a shorted capacitor of polar (Pca21) Hf0.5Zr0.5O2 (001) between Mo(110) electrodes, 8 cation planes thick, ordered alloy, bcc Mo strained to fit the film, abrupt single-domain model, polarization counted from cubic fluorite, with 1/6 O added for each outermost cation at its top interface by PBEsol on r²SCAN+rVV10 geometries (remark: not checked against measurements; such voltages were far off in lab checks, mostly with the wrong sign) -> (φ$_{n}$^top − φ$_{n}$^bottom)/e at zero displacement field -0.08 V
hexagonal wurtzite Al$_{0.67}$Sc$_{0.33}$N(0001) slab between the Ti-terminated (111) surfaces of two TiN electrodes shorted together, 8 cation planes thick, ordered alloy with zigzag chains of the rarer cation, rock-salt TiN strained to fit the film, abrupt single-domain model, with 1/3 N removed for each outermost cation at its top interface by r²SCAN+rVV10 (remark: not checked against measurements; the electrode is strained by up to 5.6%; such voltages were far off in lab checks, mostly with the wrong sign) -> (φ$_{n}$^top − φ$_{n}$^bottom)/e at zero displacement field -0.66 V
short-circuited metal-ferroelectric-metal capacitor of P4mm PbTiO$_{3}$(001) with RuO$_{2}$-terminated SrRuO$_{3}$(001) as the metal, 17 cation planes thick, ending in PbO, cubic perovskite SrRuO3 strained to fit the film, abrupt single-domain model, with Sr in place of all the outermost cations at its top interface by RPBE on r²SCAN+rVV10 geometries (remark: not checked against measurements; carriers spilled into the film in r2SCAN+rVV10, so barriers and fields reflect a pinned band edge, not the interface; sensitive to spin; a band edge is near the Fermi level in r2SCAN+rVV10, so carriers may spill into the film; such voltages were far off in lab checks, mostly with the wrong sign) -> (φ$_{n}$^top − φ$_{n}$^bottom)/e at zero displacement field 0.03 V
Pt(111)/wz-Al$_{0.67}$Sc$_{0.33}$N(0001)/Pt(111) heterostructure under short-circuit conditions, 8 cation planes thick, ordered alloy with zigzag chains of the rarer cation, fcc Pt strained to fit the film, abrupt single-domain model, with Al in place of all the outermost cations at its top interface by LDA on r²SCAN+rVV10 geometries (remark: not checked against measurements; such voltages were far off in lab checks, mostly with the wrong sign) -> (φ$_{n}$^top − φ$_{n}$^bottom)/e at zero displacement field -0.03 V
a shorted capacitor of polar (Pca21) Hf0.5Zr0.5O2 (111) between Ru(0001) electrodes, 6 cation planes thick, ordered alloy, hcp Ru strained to fit the film, abrupt single-domain model, polarization counted from cubic fluorite, with Si in place of all the outermost cations at its top interface by PBEsol on r²SCAN+rVV10 geometries (remark: not checked against measurements; such voltages were far off in lab checks, mostly with the wrong sign) -> (φ$_{n}$^top − φ$_{n}$^bottom)/e at zero displacement field 0.05 V
tetragonal P4mm PbTiO$_{3}$(001) ferroelectric capacitor with Pt(001) electrodes under short-circuit boundary conditions, 17 cation planes thick, ending in PbO, fcc Pt strained to fit the film, abrupt single-domain model, with La in place of all the outermost cations at its top interface by PBEsol on r²SCAN+rVV10 geometries (remark: not checked against measurements; carriers spilled into the film in r2SCAN+rVV10, so barriers and fields reflect a pinned band edge, not the interface; a band edge is near the Fermi level in r2SCAN+rVV10, so carriers may spill into the film; such voltages were far off in lab checks, mostly with the wrong sign) -> (φ$_{n}$^top − φ$_{n}$^bottom)/e at zero displacement field -0.49 V
shorted capacitor of wurtzite Al0.67Sc0.33N (0001) on Ti-ended TiN(111) and under Ru(0001), 8 cation planes thick, ordered alloy with zigzag chains of the rarer cation, rock-salt TiN and hcp Ru strained to fit the film, abrupt single-domain model by RPBE on r²SCAN+rVV10 geometries (remark: not checked against measurements; the bottom electrode is strained by up to 5.6%; such voltages were far off in lab checks, mostly with the wrong sign) -> (φ$_{n}$^top − φ$_{n}$^bottom)/e at zero displacement field 0.36 V
a shorted capacitor of polar (Pca21) Hf0.5Zr0.5O2 (001) between W(110) electrodes, 8 cation planes thick, ordered alloy, bcc W strained to fit the film, abrupt single-domain model, polarization counted from cubic fluorite, with 1 O added for each outermost cation at its top interface by LDA on r²SCAN+rVV10 geometries (remark: not checked against measurements; such voltages were far off in lab checks, mostly with the wrong sign) -> (φ$_{n}$^top − φ$_{n}$^bottom)/e at zero displacement field 0.08 V